{"formula": "interstitial hydrogen close to the interface of a HfO₂/SiO₂ bilayer on (001)-oriented Si₀.₇₅Ge₀.₂₅ biaxially strained to the Si lattice constant", "case": "1.6 Å into the amorphous SiO2 from interface 1, the upper (001) face of Si0.75Ge0.25 against SiO2, bonded to 1 O at charge +1, bonded to 1 Si at charge -1", "xc": "TASK", "remark": "one site in one model; a lower state of another sort isn't counted; its depth differs with its charge; the same calculation in HSE06 missed its lab check", "effective correlation energy U_eff at charge state 0 [eV]": -2.66}
{"formula": "amorphous 1:3:2 indium-gallium-zinc oxide", "case": "O atom (bonded to 2 Ga and 1 Zn; 3.71 Å from the defect) at interstitial H (charge -1; as a hydroxyl; nearest metals Ga at 2.4 Å, Zn at 2.6 Å, In at 3.0 Å, Ga at 3.1 Å and Zn at 3.3 Å)", "xc": "r²SCAN", "remark": "such values missed their lab check; a learned potential made the glass; metals trap two of the electrons, and in HSE06 such forms are almost never as stable as charge +1; includes a lasting rearrangement of the glass", "electric quadrupole coupling constant C_Q of the O-17 nucleus [MHz]": 4.52, "quadrupolar asymmetry": 0.39}